formula, space group, functional, stiffness coefficient c44 [GPa], stiffness coefficient c55 [GPa], stiffness coefficient c66 [GPa]
CrThO4(IO3)2, "P212121, no. 19", r²SCAN, 28.1, 21.0, 28.8